Computed values

transition-state theory with Eckart tunneling on PBE0-D3(BJ)//ωB97X-D3(BJ) predicts that the gas-phase reaction Si(CH3)2(N(CH3)2)2 + Si(OH)(NH2)3 → Si(CH3)2(N(CH3)2)(OSi(NH2)3) + HN(CH3)2 (second reactant: a molecular model of a silanol on nitride; surface modeled: silicon nitride) (remark: not checked against measurements; part of the path wasn't followed, so the barrier may be higher) has a log10 of the rate constant in cm³ molecule⁻¹ s⁻¹ (100 °C, high-pressure limit) of -25.5, a log10 of the rate constant in cm³ molecule⁻¹ s⁻¹ (200 °C, high-pressure limit) of -23.8, a log10 of the rate constant in cm³ molecule⁻¹ s⁻¹ (300 °C, high-pressure limit) of -22.6 and a log10 of the rate constant in cm³ molecule⁻¹ s⁻¹ (400 °C, high-pressure limit) of -21.8.